First-principles data

r2SCAN+rVV10 run on Si₂₈B₆P₄O₇₅ model of BPSG with three B and two P for every 14 Si, one NH3 molecule, migration saddle point at a single cell's bottleneck, within a ring of 7 Si, 1 B, 1 P and 9 O, nearest atom of the unperturbed glass 2.09 Å from the center, H–O the shortest contact at 2.24 Å (remark: the glass is a bond-switching model; a lower path may be missing) finished: q_Bader(molecule) = 0.05 e, bond length (maximum over the molecule's bonds) = 1.017 Å, Δr_max of the host atoms = 0.63 Å, E_strain (glass) = 0.57 eV
r2SCAN+rVV10 run on a-SiBCN (8 at.% H, Si₂₈B₂₄N₅₄C₈H₁₀ supercell), one CO2 molecule, at rest in the lowest-energy site of one cell, centered 2.78 Å from the nearest atom of the pristine glass, shortest contact O–H 2.21 Å (remark: the glass is a bond-switching model; for the intact gas, which may also react with the glass) finished: q_Bader(molecule) = -0.05 e, bond length (maximum over the molecule's bonds) = 1.171 Å, Δr_max of the host atoms = 0.20 Å, E_strain (glass) = 0.02 eV
r2SCAN+rVV10 run on OSG (SiCOH) with one methyl group per three Si atoms (modeled as Si₃₀C₁₀O₅₅H₃₀), one CH4 molecule, static geometry at the minimum-energy site of one simulation cell, centre 3.06 Å from the closest atom of the guest-free glass, closest contact H···H = 2.83 Å (remark: the glass is a bond-switching model) finished: q_Bader(molecule) = 0.01 e, bond length (maximum over the molecule's bonds) = 1.092 Å, Δr_max of the host atoms = 0.06 Å, E_strain (glass) = 0.00 eV
r2SCAN+rVV10 run on hydrogen-free silicon oxycarbide glass with 9 atomic percent carbon (simulated as Si₄₂C₁₀O₆₄), one HCl molecule, at rest in the lowest-energy site of one cell, centered 3.16 Å from the nearest atom of the pristine glass, shortest contact H–O 1.96 Å (remark: the glass is a bond-switching model; for the intact gas, which may also react with the glass) finished: q_Bader(molecule) = -0.01 e, molecular bond length = 1.292 Å, Δr_max of the host atoms = 0.03 Å, E_strain (glass) = 0.02 eV